Calculated properties

Formula; Space group; Case; Functional; Remark; Electron affinity (EA) [eV]; expt.
rubidium hexaiodopalladate (Rb2PdI6); I4/m; (101) facet, 6.3 Å film; PBEsol; -; 5.08; -
lead sesquioxide (Pb2O3); R-3; (11-20) facet, 5.8 Å film; r2SCAN; -; 4.32; -
mercury sulfide (HgS); Pmn21; (100) facet, 9.6 Å film; HSE06; -; 4.96; -
CsLiCdO2; P-1; (010) surface, 16.9 Å film; HSE06; -; 1.70; -
LiGaSi2O6; C2/c; (001) surface, 9.9 Å film; r2SCAN; -; 3.66; -
Cs2SbOF5; I4mm; (100) facet, 6.3 Å film; r2SCAN+D3(BJ); -; 2.10; -
ZnSnGe2O6; C2/c; (010) facet, 10.2 Å film; PBEsol; -; 4.18; -
AsSeCl; -; V_{Cl}^{0} in a sheet, 36-atom cell; TASK; doubtful; 4.76; -
BaSrCdPBi; Cmc21; (100) facet, 6.9 Å film; HSE06; -; 3.10; -
InTlF3; I4/mmm; (100) facet, 8.6 Å film; PBEsol; -; 3.32; -
GaIn7Se8; R3m; two-dimensional crystal, 1 layer; vdW-DF; -; 4.77; -
α-gallium(III) oxide; R-3c; (0001) facet, 9.0 Å film; HSE06@PBE; -; 3.45; Ga2O3 (C2/m): electron affinity 4 eV (approximate)
CaBa4Te5; -; (11-20)-oriented film, about 10 Å thick ({110} on the underlying cubic axes), with Pb for the outermost Ba; HISS; -; 4.15; -
Pt3TeS4Se; R3; two-dimensional crystal, 2 layers; rVV10; doubtful; 4.34; -
BaBePH; P3m1; (11-20) surface, 17.9 Å film; r2SCAN+D4; -; 2.05; -
Cu2SrSiS4; I-42m; (100) facet, 15.3 Å film; PBEsol; -; 3.38; -